Calculations on the (112) surface of Zr3GeO8 in I-42m with r²SCAN yield a surface energy of 1.5 J/m2.